Computed values

amorphous InGaZnO₄ (a-InGaZnO₄), O atom (bonded to 1 In, 1 Ga and 1 Zn; 3.04 Å from the defect) at interstitial H (charge -1; as H on metal; nearest metals Zn at 1.7 Å, In at 1.9 Å, Zn at 2.6 Å, Zn at 3.4 Å and Ga at 3.4 Å) by DFT (r2SCAN) (remark: not checked against measurements; a learned potential made the glass; usually not the lowest form at this charge; without the cell's charged background, about 0.2 eV higher per unit of positive charge; with the core hole its sign may differ) => initial-state oxygen 1s core-electron binding energy minus its mean value in the film without defects -0.20 eV, ΔEB(O 1s, initial state) with respect to the same site in the defect-free cell 0.03 eV